Compound, Case, Functional, Remark, "Reaction energy of filling the O vacancy (negative if favourable) (from ½Cl2, charge 0 when empty and +1 when filled, Fermi level at the conduction band minimum) [eV]", "Reaction energy of filling the O vacancy (negative if favourable) (from ½Cl2, charge +2 when empty and +1 when filled, Fermi level at the conduction band minimum) [eV]"
O-site Cl in amorphous In-Zn mixed oxide ([In]:[Zn] = 1:5), "at an O site originally bonded to Zn at 1.96 Å, Zn at 1.98 Å, Zn at 2.00 Å, In at 2.23 Å", HISS, a learned potential made the glass; not checked against measurements; one site in one model, -2.22, -2.95